First-principles data

We ran GGA-PBEsol on ZnAgAsO4 (I-4) ((001)-plane biaxial strain: +1.5%) and found that its strain energy is 1.265 meV per atom and its average in-plane stress (tensile positive) is 0.906 GPa.

When Na3Li3TePo2 (Imm2) (+2.25% uniaxial strain along [001], other dimensions held) is calculated with PBEsol+D3(BJ), the strain energy is 1.701 meV per atom and the σ_uniaxial (tensile > 0) is 0.832 GPa.

We ran rVV10 on NBrCl (P-1) ((100)-plane biaxial strain: +1.6%) and found that its strain energy is 0.627 meV per atom and its average in-plane stress (tensile positive) is 0.229 GPa.

When sphalerite-type cadmium telluride (under biaxial strain of +2% in the (110) plane, other dimensions fixed) is calculated with PET-OMAD-S+D3(BJ) (machine-learned potential), the strain energy is 7.853 meV per atom and the average in-plane stress (tensile positive) is 1.840 GPa.